Simulation summary

Calculations on orthorhombic Ba3Ag11 (space group Immm) with r2SCAN meta-GGA yield a D_calc of 7.80 g/cm^3, an energy relative to competing phases of 21 meV/atom, an energy of cohesion of 2.87 eV atom⁻¹ and a DOS at the Fermi level of 0.32 per eV per atom.
With r²SCAN+rVV10, we obtain for orthorhombic Ba3CaGe2 (space group Ibam) a D_calc of 4.48 g/cm^3, an energy relative to competing phases of 48 meV/atom and an energy of cohesion of 3.48 eV atom⁻¹.
Calculations on cubic Ti4Rh4InSb3 (space group P-43m) with r2SCAN meta-GGA yield a D_calc of 7.83 g/cm^3, an energy relative to competing phases of 85 meV/atom, an energy of cohesion of 4.99 eV atom⁻¹ and a DOS at the Fermi level of 0.33 per eV per atom.
With r2SCAN meta-GGA, we obtain for Y3BiS6 (space group P21/m) a D_calc of 4.62 g/cm^3, an energy relative to competing phases of 24 meV/atom and an energy of cohesion of 5.13 eV atom⁻¹.
Calculations on P4Se4 (space group P21/c) with r²SCAN+rVV10 yield a D_calc of 3.66 g/cm^3, an energy relative to competing phases of 47 meV/atom and an energy of cohesion of 3.16 eV atom⁻¹.
Calculations on rhombohedral Zr4Al2S (space group R-3m) with r2SCAN meta-GGA yield a D_calc of 5.16 g/cm^3, an energy relative to competing phases of 335 meV/atom, an energy of cohesion of 5.24 eV atom⁻¹ and a DOS at the Fermi level of 0.39 per eV per atom.
Calculations on cubic MnPt6Sb (space group Fm-3m) with r2SCAN meta-GGA yield a D_calc of 17.71 g/cm^3, an energy relative to competing phases of 50 meV/atom, an energy of cohesion of 5.33 eV atom⁻¹ and a DOS at the Fermi level of 0.66 per eV per atom.
With r2SCAN meta-GGA, we obtain for orthorhombic trisodium orthovanadate (Na3VO4) (space group Pmn21) a D_calc of 2.60 g/cm^3, an energy relative to competing phases of -82 meV/atom and an energy of cohesion of 4.75 eV atom⁻¹. Experimentally, Na3VO4 (cubic) has a density of 2.722 g/cm³.
Calculations on trigonal SrGe4O9 (space group P321) with r2SCAN meta-GGA yield a D_calc of 4.87 g/cm^3 and an energy of cohesion of 5.14 eV atom⁻¹.
Calculations on γ-Nb4N3 (space group I4/mmm) with r2SCAN meta-GGA yield a D_calc of 8.25 g/cm^3, an energy relative to competing phases of 79 meV/atom, an energy of cohesion of 6.85 eV atom⁻¹ and a DOS at the Fermi level of 0.35 per eV per atom. Experiment gives NbN0.75 (alloy, tetragonal, I4/mmm) a density of 8.32 g/cm³ (300 K, 42.9 at.% N).
Calculations on hexagonal AlHf4N3 (space group P63/mmc) with revTPSS yield a D_calc of 12.00 g/cm^3 and a DOS at the Fermi level of 0.24 per eV per atom.
With r2SCAN meta-GGA, we obtain for monoclinic CrCu47Sn16 (space group Cm) a D_calc of 9.08 g/cm^3, an energy relative to competing phases of 35 meV/atom, an energy of cohesion of 3.69 eV atom⁻¹ and a DOS at the Fermi level of 0.26 per eV per atom.
Calculations on monoclinic Cs2SnSe3 (space group C2/m) with r²SCAN+rVV10 yield a D_calc of 4.38 g/cm^3, an energy relative to competing phases of -29 meV/atom and an energy of cohesion of 3.30 eV atom⁻¹.
Calculations on rhombohedral CuVO2 (space group R-3m) with r2SCAN meta-GGA yield a D_calc of 5.60 g/cm^3 and an energy of cohesion of 5.42 eV atom⁻¹.
Calculations on orthorhombic Nb3B4 (space group Immm) with r²SCAN+rVV10 yield a D_calc of 7.33 g/cm^3, an energy relative to competing phases of -6 meV/atom, an energy of cohesion of 7.36 eV atom⁻¹ and a DOS at the Fermi level of 0.28 per eV per atom. In the lab, it shows a density of 7.33 g/cm³ (D7b, orthorhombic).
Calculations on Pr2Pt3Ga5 (space group Ibam) with r2SCAN meta-GGA yield a D_calc of 10.57 g/cm^3, an energy relative to competing phases of -27 meV/atom and a DOS at the Fermi level of 0.48 per eV per atom.
With r2SCAN meta-GGA, we obtain for orthorhombic NaCaYCdF8 (space group Pmmm) a D_calc of 4.39 g/cm^3, an energy relative to competing phases of 17 meV/atom and an energy of cohesion of 4.96 eV atom⁻¹.
With r²SCAN+rVV10, we obtain for orthorhombic Na2ZnBr4 (space group Pnma) a D_calc of 3.57 g/cm^3, an energy relative to competing phases of -2 meV/atom and an energy of cohesion of 2.87 eV atom⁻¹.
Calculations on tetragonal CeIrAsN (space group P4/nmm) with r2SCAN meta-GGA yield a D_calc of 10.15 g/cm^3, an energy relative to competing phases of -60 meV/atom, an energy of cohesion of 5.85 eV atom⁻¹ and a DOS at the Fermi level of 0.55 per eV per atom.
Calculations on monoclinic Ca8Mn15CoSb16 (space group Cm) with r²SCANh yield a D_calc of 4.91 g/cm^3 and an energy relative to competing phases of 13 meV/atom.
With r2SCAN meta-GGA, we obtain for hexagonal NiNb4S8 (space group P63/mmc) a D_calc of 4.91 g/cm^3, an energy relative to competing phases of -8 meV/atom, an energy of cohesion of 5.36 eV atom⁻¹ and a DOS at the Fermi level of 0.31 per eV per atom.
With r²SCAN+rVV10, we obtain for monoclinic FeGa15Si8Te8 (space group C2) a D_calc of 4.83 g/cm^3, an energy relative to competing phases of 111 meV/atom and an energy of cohesion of 3.53 eV atom⁻¹.
Calculations on tetragonal La16NiSi11 (space group P-4) with r2SCAN meta-GGA yield a D_calc of 5.33 g/cm^3, an energy relative to competing phases of 29 meV/atom, an energy of cohesion of 4.94 eV atom⁻¹ and a DOS at the Fermi level of 0.28 per eV per atom.
With r2SCAN meta-GGA, we obtain for rhombohedral Zr6AlN (space group R-3) a D_calc of 6.10 g/cm^3, an energy relative to competing phases of 96 meV/atom, an energy of cohesion of 5.90 eV atom⁻¹ and a DOS at the Fermi level of 0.87 per eV per atom.
Calculations on monoclinic HgGa4As4S (space group Cm) with r²SCAN+rVV10 yield a D_calc of 5.85 g/cm^3, an energy relative to competing phases of 16 meV/atom and an energy of cohesion of 3.22 eV atom⁻¹.
Calculations on orthorhombic KCuZrS3 (space group Cmcm) with r2SCAN meta-GGA yield a D_calc of 3.71 g/cm^3, an energy relative to competing phases of -73 meV/atom and an energy of cohesion of 4.70 eV atom⁻¹.
With r2SCAN meta-GGA, we obtain for TiSi2O6 (space group C2/c) a D_calc of 3.17 g/cm^3, an energy relative to competing phases of 23 meV/atom and an energy of cohesion of 6.53 eV atom⁻¹.
Calculations on Li5BrCl4 (space group R-3m) with r2SCAN meta-GGA yield a D_calc of 2.44 g/cm^3, an energy relative to competing phases of 9 meV/atom and an energy of cohesion of 3.44 eV atom⁻¹.
With r²SCAN+rVV10, we obtain for tetragonal Zn2TeSe (space group P-4m2) a D_calc of 5.56 g/cm^3, an energy relative to competing phases of 25 meV/atom and an energy of cohesion of 2.80 eV atom⁻¹.
Calculations on trigonal NaBi4Te7 (space group P-3m1) with r²SCAN+rVV10 yield a D_calc of 7.14 g/cm^3, an energy relative to competing phases of 47 meV/atom, an energy of cohesion of 2.72 eV atom⁻¹ and a DOS at the Fermi level of 0.47 per eV per atom.
Calculations on orthorhombic potassium ruthenate(VI) (K2RuO4) (space group Pnma) with r2SCAN meta-GGA yield a D_calc of 3.22 g/cm^3, an energy relative to competing phases of 33 meV/atom and an energy of cohesion of 4.24 eV atom⁻¹.
With r2SCAN meta-GGA, we obtain for weberite-type Ba2U2O7 a D_calc of 7.52 g/cm^3, an energy relative to competing phases of -85 meV/atom and an energy of cohesion of 6.72 eV atom⁻¹.